Simulation summary

Nb on Zr's site in ZrSi2 [Cmcm] was studied in optB86b-vdW on r²SCAN geometries (remark: not checked against measurements), where its solution energy of Nb relative to bulk Nb and bulk Zr equals 1.01 eV.
Interstitial Ar in RhAl [Pm-3m] (most stable site, Ar next to 2 Al and 4 Rh, Ar taken from Ar gas) was studied in r2SCAN meta-GGA (remark: not checked against measurements; the small cell strains the interstitial, raising its energy), where its dissolution energy neglecting zero-point vibrations equals 13.38 eV and its E_sol (with ZPE) equals 13.43 eV.
Interstitial Ir in NiSi2 [Fm-3m] was studied in PBEsol on r²SCAN geometries (remark: not checked against measurements; it pushes an atom of Ni off its site), where its E_sol(Ir) vs. bulk Ir equals 0.11 eV.
Within RPBE on r²SCAN geometries, Bi on Sc's site in ScAl [Pm-3m] (rich limits set by the pure elements or spontaneous vacancies, ignoring other compounds) (remark: not checked against measurements; may not be converged with the cell's size) is found to have a Bi impurity formation energy in the Sc-rich limit, referenced to bulk Bi of 2.19 eV and a Bi impurity formation energy in the Al-rich limit, referenced to bulk Bi of 1.33 eV.
One triplet O2 molecule in ZrO₂ (amorphous) (lowest-energy interstitial site of one cell, centre 1.36 Å from the nearest pristine host atom, shortest contact with the host O···Zr 2.32 Å) was studied in r²SCAN on r²SCAN+rVV10 geometries (remark: not checked against measurements; a learned potential made the glass; bonds of the glass change; the search can miss sites where the gas takes an electron or reacts; the gas is partly an ion, which semilocal DFT favours; some of the gas's spin passes to the glass), where its incorporation energy relative to the isolated gas species (negative if bound) equals 1.20 eV.
an excess In atom in non-crystalline W₂C (optimized from starting points in the largest free-volume pockets, avg. over sites) was studied in RPBE on r²SCAN geometries (remark: not checked against measurements; a learned potential made the glass; an estimate, as the glass settled further at some sites), where its solution energy with bulk indium as the reference state equals 2.47 eV.
Within RPBE on r²SCAN geometries, a Pt-for-W substitution in WC (tungsten monocarbide) [P6̄m2, No. 187] (remark: not checked against measurements) is found to have a solution energy of Pt relative to bulk Pt and bulk W of 3.22 eV.
Within r2SCAN meta-GGA, niobium interstitial in hydrogenated silicon nitride glass (SiN:H), 20 at.% hydrogen (charge q = +3, EF − E_VBM = Eg/2, mean of the per-cell minimum-energy sites) (remark: not checked against measurements; the glass is a bond-switching model; the guest binds to a flaw of the glass in some cells) is found to have a solution energy with bulk niobium as the reference state of 4.09 eV and an incorporation energy relative to an isolated Nb atom of -2.33 eV.
A Rh-for-Ti substitution in TiB₂ (titanium diboride) [P6/mmm, No. 191] was studied in optB86b-vdW on r²SCAN geometries (remark: not checked against measurements; may not be converged with the cell's size), where its solution energy of Rh relative to bulk Rh and bulk Ti equals 4.51 eV.
Within r2SCAN meta-GGA, a Nb-for-Ir substitution in IrSi (iridium monosilicide) [Pnma, No. 62] (chemical-potential range limited by precipitation of the pure elements or by vacancies forming spontaneously, without other compounds as competing phases) (remark: not checked against measurements) is found to have a Nb impurity formation energy in the Ir-rich limit, referenced to bulk Nb of 0.85 eV and a Nb impurity formation energy in the Si-rich limit, referenced to bulk Nb of -0.61 eV.
Within r2SCAN meta-GGA, Ga in an interstitial position in Ti₃SiC₂ (titanium carbosilicide) [P6₃/mmc, No. 194] (remark: not checked against measurements; it pushes an atom of Si off its site) is found to have an E_sol(Ga) vs. bulk Ga of 1.06 eV.
Within optB86b-vdW on r²SCAN geometries, Ga on Ta's site in TaN [P-6m2] (remark: not checked against measurements) is found to have a solution energy of Ga relative to bulk Ga and bulk Ta of 4.03 eV.
Within r2SCAN meta-GGA, the bound P–vacancy pair, with the vacancy on the Ru site, in RuO₂ (ruthenia) [P4₂/mnm, No. 136] (P adjacent to 6 O, relative to the defect-free crystal and gas-phase P2, pure Ru as reservoir for the removed Ru) (remark: not checked against measurements; run without spin, though r2SCAN would give the crystal moments) is found to have a dissolution energy neglecting zero-point vibrations of -2.78 eV and an E_sol (with ZPE) of -2.72 eV.
Ar in an interstitial position in AuAl₂ (gold dialuminide) [Fm3̄m, No. 225] (Ar dissolved from Ar gas into its most stable position, adjacent to 8 Al and 6 Au) was studied in r2SCAN meta-GGA (remark: not checked against measurements), where its dissolution energy neglecting zero-point vibrations equals 6.47 eV and its E_sol (with ZPE) equals 6.51 eV.
Ni at a substitutional site in Al (aluminium) [Fm3̄m, No. 225] was studied in optB86b-vdW on r²SCAN geometries (remark: not checked against measurements), where its E_sol(Ni) vs. bulk Ni equals -0.85 eV.
Within r²SCAN+rVV10, one triplet O2 molecule in Y₂Si₂O₇ (amorphous) (lowest-energy site in one cell, centered 2.59 Å from the nearest atom of the pristine glass, shortest O–O contact 2.69 Å) (remark: not checked against measurements; a learned potential made the glass; the search can miss sites where the gas takes an electron or reacts) is found to have an incorporation energy relative to the isolated gas species (negative if bound) of 0.00 eV and a ZPE correction to E_sol of 0.04 eV.
Within r2SCAN meta-GGA, Y on Ti's site in Ti2CN [I41/amd] (an ordered alloy) (remark: not checked against measurements) is found to have a solution energy of Y relative to bulk Y and bulk Ti of 2.35 eV.
An Ag-for-C substitution in V₂AlC (vanadium aluminium carbide) [P6₃/mmc, No. 194] was studied in PBEsol on r²SCAN geometries (remark: not checked against measurements), where its heat of solution of silver (references: bulk Ag, diamond-phase carbon) equals 7.94 eV.
an excess Ca atom in non-crystalline HfO₂ (charge q = +2, EF − E_VBM = Eg/2, mean of the per-cell minimum-energy sites) was studied in r²SCAN+rVV10 on r²SCAN geometries (remark: not checked against measurements; a learned potential made the glass), where its solution energy with bulk calcium as the reference state equals -4.22 eV and its incorporation energy relative to an isolated Ca atom equals -6.45 eV.
Within PBEsol on r²SCAN geometries, Sb on C's site in Mo2C [Pbcn] (remark: not checked against measurements) is found to have a heat of solution of antimony (references: bulk Sb, diamond-phase carbon) of 7.22 eV.
One Ar atom in Hf₂Si₂O₅N₂ (amorphous) (lowest-energy interstitial site of one cell, centre 2.68 Å from the nearest pristine host atom, shortest contact with the host Ar···O 2.84 Å) was studied in r²SCAN on r²SCAN+rVV10 geometries (remark: not checked against measurements; a learned potential made the glass), where its incorporation energy relative to the isolated gas species (negative if bound) equals 0.36 eV.
Within r²SCAN on r²SCAN+rVV10 geometries, one H2O molecule in As₂Se₃ (amorphous) (lowest-energy interstitial site of one cell, centre 3.11 Å from the nearest pristine host atom, shortest contact with the host H···Se 2.57 Å) (remark: not checked against measurements; a learned potential made the glass) is found to have an incorporation energy relative to the isolated gas species (negative if bound) of -0.48 eV.
Within RPBE on rescaled r²SCAN geometries, B in an interstitial position in W (wolfram) [Pm3̄n, No. 223] (energetically preferred site, surrounded by 7 W, B chemical potential set by rhombohedral α-B) (remark: the same calculation in r2SCAN missed its lab check on heats of solution) is found to have a dissolution energy neglecting zero-point vibrations of 1.74 eV.
Within RPBE on r²SCAN geometries, a Bi-for-Al substitution in AlTa₂C [P6₃/mmc, No. 194] (remark: not checked against measurements; may not be converged with the cell's size) is found to have a solution energy of Bi relative to bulk Bi and bulk Al of 2.13 eV.
One Kr atom in TiSi₂O₆ (amorphous) (lowest-energy interstitial site of one cell, centre 2.73 Å from the nearest pristine host atom, shortest contact with the host Kr···O 2.98 Å) was studied in r²SCAN+rVV10 (remark: not checked against measurements; a learned potential made the glass; bonds of the glass change; counted from a lower form of the glass), where its incorporation energy relative to the isolated gas species (negative if bound) equals 0.12 eV and its ZPE correction to E_sol equals 0.02 eV.
A Bi-for-Si substitution in Ni₃Si (trinickel silicide) [Pm3̄m, No. 221] (chemical-potential range limited by precipitation of the pure elements or by vacancies forming spontaneously, without other compounds as competing phases) was studied in optB86b-vdW on r²SCAN geometries (remark: not checked against measurements), where its Bi impurity formation energy in the Ni-rich limit, referenced to bulk Bi equals 1.29 eV and its Bi impurity formation energy in the Si-rich limit, referenced to bulk Bi equals 3.10 eV.
A Ta-for-Rh substitution in RhSi (rhodium monosilicide) [Pnma, No. 62] was studied in r2SCAN meta-GGA (remark: not checked against measurements; may not be converged with the cell's size), where its solution energy of Ta relative to bulk Ta and bulk Rh equals 2.01 eV.
Within r2SCAN meta-GGA, a single Ti impurity atom in fluorosilicate glass (FSG) (SiOF) with 7% F (charge q = +3, EF − E_VBM = Eg/2, mean of the per-cell minimum-energy sites) (remark: not checked against measurements; the glass is a bond-switching model) is found to have a solution energy with bulk titanium as the reference state of 4.49 eV and an incorporation energy relative to an isolated Ti atom of -0.15 eV.
an additional Ag atom dissolved in a-SiC:H (42% H) (charge q = -1, EF − E_VBM = Eg/2, mean of the per-cell minimum-energy sites) was studied in r²SCAN+rVV10 on r²SCAN geometries (remark: not checked against measurements; the glass is a bond-switching model), where its solution energy with bulk silver as the reference state equals 1.94 eV and its incorporation energy relative to an isolated Ag atom equals -1.23 eV.
A Ga-for-Nb substitution in NbSi₂ (niobium disilicide) [P6₂22, No. 180] (chemical-potential range limited by precipitation of the pure elements or by vacancies forming spontaneously, without other compounds as competing phases) was studied in r2SCAN meta-GGA (remark: not checked against measurements), where its Ga impurity formation energy in the Nb-rich limit, referenced to bulk Ga equals 4.48 eV and its Ga impurity formation energy in the Si-rich limit, referenced to bulk Ga equals 2.88 eV.
Within r2SCAN meta-GGA, an excess Sb atom in non-crystalline AlN (charge q = +2, EF − E_VBM = Eg/2, mean of the per-cell minimum-energy sites) (remark: not checked against measurements; a learned potential made the glass; the glass settled further in some cells) is found to have a solution energy with bulk antimony as the reference state of 3.60 eV and an incorporation energy relative to an isolated Sb atom of 1.06 eV.
V on Hf's site in HfN [Fm-3m] was studied in PBEsol on r²SCAN geometries (remark: not checked against measurements), where its solution energy of V relative to bulk V and bulk Hf equals 1.78 eV.